- clean germanium (100) surface with p(2×2) dimer buckling, gain peak (mostly the symmetric C-H stretch of CH3 bonded to N; the higher in wavenumber of 2 such) in the infrared difference spectrum (after less before, reacting groups only, field normal to the surface, 20 cm-1 line width) of the step Hf(NEtMe)4 → Hf(NEtMe)3* + NEtMe*, supercell cross-section 1.3 nm²: r2SCAN+rVV10 (remark: not checked against measurements; the product may have lower forms) infrared intensity per cell of a single line as high as the gain peak 28 km/mol
- clean Mo(110), gain peak (mostly the antisymmetric C-H stretch of CH3 bonded to Al) in the infrared difference spectrum (after less before, reacting groups only, field normal to the surface, 20 cm-1 line width) of the step AlHMe2 → AlMe2* + H*, supercell cross-section 1.1 nm²: r2SCAN+rVV10 (remark: not checked against measurements; the product may have lower forms) infrared intensity per cell of a single line as high as the gain peak 1.1 km/mol
- GaN(10-10), with one NH2 on each top Ga and one H on each top N, gain peak (mostly the N-H stretch of weakly hydrogen-bonded NH bonded to three Ga) in the infrared difference spectrum (after less before, reacting groups only, field normal to the surface, 20 cm-1 line width) of the step N-H* + SiMe3(NMe2) → N-SiMe3* + HNMe2, 1.0 nm² cell: r2SCAN+rVV10 (remark: not checked against measurements; the product may have lower forms) infrared intensity per cell of a single line as high as the gain peak 4.6 km/mol
- β-Si3N4(0001) with NH2 and NH coverages of 6.0 and 6.0 nm⁻², gain peak (mostly the C-H stretch of CH3 bonded to N) in the infrared difference spectrum (after less before, reacting groups only, field normal to the surface, 20 cm-1 line width) of the step N-Hf(NH2)(NEtMe)2* + NH3 → N-Hf(NH2)2(NEtMe)* + HNEtMe (earlier: Hf(NEtMe)4 binds at N-H and loses NEtMe as HNEtMe, then NH3 replaces the grafted group's NEtMe with NH2, releasing HNEtMe), supercell cross-section 1.5 nm²: r2SCAN+rVV10 (remark: not checked against measurements; the product may have lower forms) infrared intensity per cell of a single line as high as the gain peak 40 km/mol
- bare (100) facet of MgO, gain peak (mostly the antisymmetric deformation of CH3 bonded to N) in the infrared difference spectrum (after less before, reacting groups only, field normal to the surface, 20 cm-1 line width) of the step SiMe3(NMe2) → SiMe3* + NMe2*, supercell cross-section 1.4 nm²: r2SCAN+rVV10 (remark: not checked against measurements; the product may have lower forms) infrared intensity per cell of a single line as high as the gain peak 2.4 km/mol
- α-cristobalite SiO2(101) slab bearing 4.9 single silanols (≡Si-OH) per square nanometer of surface, gain peak (mostly the antisymmetric deformation of CH3 bonded to C; the lower in wavenumber of 2 such) in the infrared difference spectrum (after less before, reacting groups only, field normal to the surface, 20 cm-1 line width) of the step O-H* + Hf(MeCp)2Me(OMe) → O-Hf(MeCp)2Me* + MeOH, supercell cross-section 1.6 nm²: r2SCAN+rVV10 (remark: not checked against measurements; the product may have lower forms) infrared intensity per cell of a single line as high as the gain peak 5.0 km/mol
- Si(001)-(2×1):H surface (termination intact outside the sites involved), gain peak (mostly the antisymmetric Ge-H stretch of GeH2 bonded to Ge and Si) in the infrared difference spectrum (after less before, reacting groups only, field normal to the surface, 20 cm-1 line width) of the step Ge2H6(g) → Ge2H5* + H* (at the two atoms of one dimer (bare Si and bare Si)), supercell cross-section 2.4 nm²: r2SCAN+rVV10 (remark: not checked against measurements; the product may have lower forms) infrared intensity per cell of a single line as high as the gain peak 21 km/mol
- clean Cu(111), gain peak (mostly the C-H stretch of CH bonded to two C) in the infrared difference spectrum (after less before, reacting groups only, field normal to the surface, 20 cm-1 line width) of the step aniline → NHPh* + H* (aniline dissociates at a bond to H), supercell cross-section 0.9 nm²: r2SCAN+rVV10 (remark: not checked against measurements; the product may have lower forms) infrared intensity per cell of a single line as high as the gain peak 1.5 km/mol
- p(2×2)-O on Ru(0001) at a quarter monolayer in hcp hollows, gain peak (mostly the symmetric C-H stretch of CH3 bonded to Pt) in the infrared difference spectrum (after less before, reacting groups only, field normal to the surface, 20 cm-1 line width) of the step Pt(MeCp)Me3 → Pt(MeCp)Me2* + Me*, supercell cross-section 1.0 nm²: r2SCAN+rVV10 (remark: not checked against measurements; the product may have lower forms) infrared intensity per cell of a single line as high as the gain peak 10 km/mol
- clean Al(111), gain peak (mostly the antisymmetric deformation of CH3 bonded to N) in the infrared difference spectrum (after less before, reacting groups only, field normal to the surface, 20 cm-1 line width) of the step Hf(NMe2)4 → Hf(NMe2)3* + NMe2*, supercell cross-section 1.1 nm²: r2SCAN+rVV10 (remark: not checked against measurements; the product may have lower forms) infrared intensity per cell of a single line as high as the gain peak 7.1 km/mol
- hydroxylated m-HfO2(-111) surface (OH coverage: 2.3 nm⁻² terminal, 2.3 nm⁻² bridging), gain peak (mostly the antisymmetric C-H stretch of CH3 bonded to C; the lower in wavenumber of 2 such) in the infrared difference spectrum (after less before, reacting groups only, field normal to the surface, 20 cm-1 line width) of the step O-H* + AlEt3 → O-AlEt2* + C2H6, supercell cross-section 1.3 nm²: r2SCAN+rVV10 (remark: not checked against measurements; the product may have lower forms) infrared intensity per cell of a single line as high as the gain peak 76 km/mol
- clean Rh(111), gain peak (mostly the scissor of CH2 bonded to C and Rh) in the infrared difference spectrum (after less before, reacting groups only, field normal to the surface, 20 cm-1 line width) of the step ZnEt2 → ZnEt* + Et*, supercell cross-section 1.0 nm²: r2SCAN+rVV10 (remark: not checked against measurements; the product may have lower forms) infrared intensity per cell of a single line as high as the gain peak 1.8 km/mol
- OH-terminated α-Al2O3(0001) with 15.3 bridging OH nm⁻², gain peak (mostly the O-H stretch of hydrogen-bonded OH bonded to two Al) in the infrared difference spectrum (after less before, reacting groups only, field normal to the surface, 20 cm-1 line width) of the step O-SiMe3* + TiCl4 → O-TiCl3* + SiMe3Cl (earlier: SiMe3(NMe2) binds at O-H and loses NMe2 as HNMe2), supercell cross-section 1.4 nm²: r2SCAN+rVV10 (remark: not checked against measurements; the product may have lower forms) infrared intensity per cell of a single line as high as the gain peak 78 km/mol
- bare (10-10) facet of AlN, gain peak (mostly the antisymmetric C-H stretch of CH3 bonded to N; the 4th highest in wavenumber of 4 such) in the infrared difference spectrum (after less before, reacting groups only, field normal to the surface, 20 cm-1 line width) of the step Hf(NMe2)4 → Hf(NMe2)3* + NMe2*, supercell cross-section 0.9 nm²: r2SCAN+rVV10 (remark: not checked against measurements; the product may have lower forms) infrared intensity per cell of a single line as high as the gain peak 44 km/mol